First-principles data

According to DFT-r2SCAN, Cu3AgPb2Te6 [P1] has a density of states within about 0.4 eV of the Fermi energy of 0.498 states/eV per atom and a mixing enthalpy with respect to Imm2 Cu2PbTe3 and Imm2 Ag2PbTe3 of 0.943 meV per atom.
According to DFT-HSE06, Cu2ZnSiSSe3 [Cm] has a formation enthalpy of -0.58 eV atom⁻¹.
At the WC level, Ba3Au3In6Si2Ge [Fmm2] (remark: doubtful: it includes the strain energy of another functional's geometry) shows a formation enthalpy of -0.53 eV atom⁻¹.
In the lab, undoped Ba5Ta4O15 (hexagonal layered perovskite, P-3m1) shows an optical gap of 3.97 eV (powder, 298 K, UV-vis diffuse reflectance). At the DFT-r2SCAN level, As on the O site (site 3 of 3) in hexagonal perovskite Ba5Ta4O15 (1/15 substitution) shows a computed width of the largest electronic gap close to E_F of 0.768 eV and a computed highest occupied to lowest unoccupied eigenvalue gap of 0.000 eV.